We ran GGA-PBEsol on BaAgGa2 (Cmcm) and found that its bulk modulus is 46 GPa. When Ni2GeSe4 (Fd-3m) is calculated with GGA-PBEsol, the bulk modulus is 82 GPa.